First-principles data

Cu<sub>2</sub>MnSbS<sub>4</sub> [I-42m, no. 121], neutral vacancy on the manganese sublattice, 32-atom cell; HSE; cell spin magnetic moment 13.02 μ_B; largest atomic spin magnetic moment 4.429 μ_B
MnFeBr4 [R-3m], Te substituting for Br (next to 3 Mn), 1 in 16; r2SCAN+rVV10; cell spin magnetic moment 35.06 μ_B; largest atomic spin magnetic moment 4.592 μ_B
Zn6S5Te [R3], neutral Zn vacancy (site 1 of 4), 24-atom cell; GGA-PBEsol (remark: doubtful: the moment doesn't fit the electron count, so bands are partly filled on this k-mesh); cell spin magnetic moment 0.971 μ_B; largest atomic spin magnetic moment 0.222 μ_B
MgC<sub>2</sub> [P4<sub>2</sub>/mnm, no. 136], substitutional rhodium on the magnesium site, 1 in 16; GAM; cell spin magnetic moment 1 μ_B; largest atomic spin magnetic moment 0.824 μ_B
MgZnSe2 [P1], In substituting for Zn (site 2 of 3), 1 in 6; LDA (remark: doubtful); cell spin magnetic moment 0.232 μ_B; largest atomic spin magnetic moment 0.050 μ_B
CoPt<sub>3</sub>Ni<sub>4</sub> [P4/mmm, no. 123], substitutional manganese on the platinum site (site 2 of 2), 8.33% Mn; r²SCAN (remark: doubtful: the cell may not be fully relaxed); cell spin magnetic moment 29.18 μ_B
Ca<sub>5</sub>Ge<sub>3</sub>O<sub>11</sub> [P-1, no. 2], substitutional bismuth on the germanium site (site 3 of 3), 1 in 6; GGA-PBEsol; cell spin magnetic moment 1 μ_B; largest atomic spin magnetic moment 0.307 μ_B
chalcopyrite CdSnAs2 [I-42d], In substituting for Sn, 1 in 8; MS-B86bl (remark: doubtful); cell spin magnetic moment 0.496 μ_B; largest atomic spin magnetic moment 0.036 μ_B
HfSi2C3 [P3m1], Al substituting for Si (site 4 of 4), 25% Al; GGA-PBEsol (remark: doubtful); cell spin magnetic moment 0.093 μ_B; largest atomic spin magnetic moment 0.047 μ_B
GeO<sub>2</sub> [Ama2, no. 40], substitutional indium on the germanium site, 1 in 12; LDA; cell spin magnetic moment 1 μ_B; largest atomic spin magnetic moment 0.608 μ_B
MgZn<sub>7</sub>SSe<sub>7</sub> [Cm, no. 8], neutral vacancy on the zinc sublattice (site 4 of 5), 32-atom cell; r²SCAN (remark: doubtful: the moment doesn't fit the electron count, so bands are partly filled on this k-mesh); cell spin magnetic moment 1.111 μ_B; largest atomic spin magnetic moment 0.253 μ_B
SbSBr [C2/m, no. 12], neutral antimony-on-sulfur antisite, 36-atom cell; LDA; cell spin magnetic moment 0.989 μ_B; largest atomic spin magnetic moment 0.327 μ_B
chalcopyrite CdSiSb<sub>2</sub>, substitutional vanadium on the silicon site, 1 in 8; LDA (remark: doubtful: the moment doesn't fit the electron count, so bands are partly filled on this k-mesh); cell spin magnetic moment 1.248 μ_B; largest atomic spin magnetic moment 1.928 μ_B
Ba2YbTaO6 [I4/mmm], neutral Ba vacancy, 30-atom cell; GGA-PBEsol (remark: doubtful: the cells may be in different spin or electronic states, so their differences needn't come from the stated change); cell spin magnetic moment 5 μ_B
InSiTe<sub>3</sub> [P-31m, no. 162], substitutional ruthenium on the indium site, 1 in 6; r²SCAN (remark: doubtful); cell spin magnetic moment 0.500 μ_B; largest atomic spin magnetic moment 0.237 μ_B
NaLiTe [P-62m, no. 189], substitutional iodine on the tellurium site (next to 6 Li and 3 Na), 1 in 9; LDA (remark: doubtful); cell spin magnetic moment 0.000 μ_B; largest atomic spin magnetic moment 0.000 μ_B
BaSr<sub>2</sub>RhO<sub>5</sub> [Immm, no. 71], substitutional indium on the rhodium site, 1 in 4; HISS; cell spin magnetic moment 4 μ_B; largest atomic spin magnetic moment 1.194 μ_B
LaLuTa<sub>2</sub>O<sub>8</sub> [P2, no. 3], substitutional tungsten on the tantalum site (site 2 of 2), 1 in 4; GGA-PBEsol; cell spin magnetic moment 1 μ_B; largest atomic spin magnetic moment 0.638 μ_B
rhombohedral GeTe, substitutional chromium on the germanium site, 6.25% Cr; PBEsol+SOC; cell spin magnetic moment 4.011 μ_B; largest atomic spin magnetic moment 3.663 μ_B; largest magnitude of the atomic orbital moment μ<sub>L</sub> 0.011 μ_B
Ga7N2P5 [I-4m2], Cd substituting for Ga (site 4 of 4), 14.3% Cd; r²SCAN (remark: doubtful); cell spin magnetic moment 0.204 μ_B; largest atomic spin magnetic moment 0.123 μ_B
CdAs<sub>2</sub> [I4<sub>1</sub>22, no. 98], substitutional manganese on the arsenic site, 1 in 16; r²SCAN; cell spin magnetic moment 4 μ_B; largest atomic spin magnetic moment 3.923 μ_B
Ba<sub>2</sub>MgB<sub>2</sub>O<sub>6</sub> [R-3m, no. 166], substitutional chlorine on the oxygen site, 1 in 24; r2SCAN+D3(BJ); cell spin magnetic moment 1 μ_B; largest atomic spin magnetic moment 0.151 μ_B
SrO4Cl2, neutral Sr vacancy in a sheet, 28-atom cell; MS0; cell spin magnetic moment 2 μ_B; largest atomic spin magnetic moment 0.085 μ_B
KMoPO<sub>5</sub>Cl [P4/nmm, no. 129], substitutional silicon on the phosphorus site, 1 in 4; r²SCAN; cell spin magnetic moment 3 μ_B